Computed values

BiPF$_{10}$ (P-1)
functional: PBE+D3(BJ)
frequency of the lowest Γ-point optical mode (negative values denote imaginary frequencies): 46.32 cm^-1

cubic TaBiBa$_2$O$_6$
functional: MACE-MPA-0+D3(BJ) (machine-learned potential)
energy relative to the C2/m phase: 18.12 meV per atom

BaSrRu2O6 (Imm2), -1.6% biaxial strain in the (001) plane
functional: MACE-MPA-0 (machine-learned potential)
V/N: 12.8 Å³/atom

ScSb$_3$SeTe$_5$ (Pm)
functional: PET-OMat-S+D3(BJ) (machine-learned potential)
remark: without LO-TO splitting
maximum zone-center phonon frequency (no LO-TO splitting): 225 cm^-1

TiZrHf$_2$O$_8$ (P-42m)
functional: PBEsol
frequency of the lowest Γ-point optical mode (negative values denote imaginary frequencies): 101.9 cm^-1
average high-frequency dielectric constant: 5.649
n$_{avg}$ (long-wavelength limit, mean over directions): 2.377
birefringence n$_∥$ − n$_⊥$ relative to the optic axis: 0.000

Sr2BiTaO6 (P4/mmm)
functional: LDA
V/N: 14.7 Å³/atom

boron nitride (BN) (P-6m2), (0001)-plane biaxial strain: -1.6%
functional: r²SCAN+rVV10
E(ε) − E(0): 17.02 meV per atom
mean biaxial stress (tension positive): -19.77 GPa

CaPbSb$_4$O$_{12}$ (P-31m)
functional: vdW-DF-C09
CBM effective mass: 0.38 mₑ

AlCuTi (P3m1)
functional: PBEsol
G$_{VRH}$: 41.66 GPa
isotropic Young's modulus in the Voigt–Reuss–Hill (VRH) scheme: 112.0 GPa
C11: 172.7 GPa
C12: 103.1 GPa
C13: 66.41 GPa
C33: 262.7 GPa

Sc3YB2N6 (Cm), -3% biaxial strain in the (100) plane
functional: GLLB-SC
CBM effective mass: 1.17 mₑ

AlGaB$_2$N$_4$ (Cm), (100)-plane biaxial strain: -3%
functional: r2SCAN
a: 10.57 Å
lattice parameter b: 2.750 Å
c-axis lattice parameter: 4.865 Å
crystallographic density D$_x$: 4.563 g/cm^3
average nearest-neighbor distance ⟨d$_{NN}$⟩: 1.641 Å
shortest Ga nearest-neighbour distance: 1.829 Å

wurtzite beryllium sulphide
functional: PBEsol
V/N: 14.2 Å³/atom

AgCuPdSn (R3m)
functional: r2SCAN
DOS within ~0.2 eV of E$_F$: 0.314 states/eV per atom

orthorhombic distrontium silicide, (010)-plane biaxial strain: -0.75%
functional: PBE
E(ε) − E(0): 0.867 meV per atom
mean biaxial stress (tension positive): -0.394 GPa

Zn$_2$MgO$_3$ (Cm), (001)-plane biaxial strain: +1.6%
functional: PET-OMat-S (machine-learned potential)
E(ε) − E(0): 3.997 meV per atom
mean biaxial stress (tension positive): 3.115 GPa

GeSSe, 2D slab
functional: r2SCAN
E$_{vac}$ − E$_{CBM}$: 5.84 eV